With DD-PBE0 on HSE06 geometries, we obtain for C replacing O next to C replacing O (C_O–C_O) in baddeleyite (O2Zr) (charge +1, spin 1/2, on the O site with 3 Zr at a mean 2.09 Å and the O site with 3 Zr at a mean 2.09 Å, about C1 symmetry, nucleus: Zr with 5 O at 2.09 to 2.20 Å and 2 C at 2.24 to 2.33 Å, 2.33 Å from the atom with the most spin) (remark: hardly checked against measurements for such a metal; much of the isotropic part may be the PAW potential's error; the isotropic part is numerically unsure by about 3 MHz; the orbital term is left out, and may be large; the isotropic part lacks core polarization) an isotropic ⁹¹Zr HFCC of 32.7 MHz.
With r2SCAN on HSE06 geometries, we obtain for Zr replacing Al next to Zr replacing Al (Zr_Al–Zr_Al) in wurtzite AlN (space group P63mc, hexagonal) (charge +1, spin 1/2, about Cs symmetry, nucleus: Zr with 4 N at 2.04 to 2.09 Å, part of the defect and with the most spin, mean of 2 alike) (remark: hardly checked against measurements for such a metal; much of the isotropic part may be the PAW potential's error; the isotropic part is numerically unsure by about 3 MHz; the orbital term is left out, and may be large; the isotropic part lacks core polarization; in a test radical the isotropic part was over 25% off the all-electron value) an isotropic ⁹¹Zr HFCC of -29.8 MHz.
With DD-PBE0 on HSE06 geometries, we obtain for F replacing O next to N replacing O (F_O–N_O) in HfO4Zr (space group Pc, monoclinic) (polar orthorhombic phase, Hf and Zr in alternate (001) planes, charge -1, spin 1/2, on the O site with 1 Hf and 2 Zr at a mean 2.11 Å and the O site with 2 Hf and 2 Zr at a mean 2.19 Å, about C1 symmetry, nucleus: Zr with 7 O at 2.08 to 2.21 Å, 3.31 Å from the atom with the most spin) (remark: hardly checked against measurements for such a metal; much of the isotropic part may be the PAW potential's error; the isotropic part is numerically unsure by about 3 MHz; the orbital term is left out, and may be large; the isotropic part lacks core polarization) an isotropic ⁹¹Zr HFCC of 22.9 MHz.
Calculations on F on O's site next to a vacancy of O in ZrSiO4 (space group I41/amd) (charge -2, spin 1/2, about Cs symmetry, nucleus: Zr with 6 O at 2.11 to 2.33 Å and 1 F at 2.26 Å, 3.38 Å from the atom with the most spin) with r2SCAN on HSE06 geometries (remark: hardly checked against measurements for such a metal; much of the isotropic part may be the PAW potential's error; the isotropic part is numerically unsure by about 3 MHz; the orbital term is left out, and may be large; the isotropic part lacks core polarization; in a test radical the isotropic part was over 25% off the all-electron value) yield an isotropic ⁹¹Zr HFCC of 13.9 MHz.